DFT results

HfNb₃GaC₃ in R3m, rhombohedral by r2SCAN → atomic volume 13.2 Å³/atom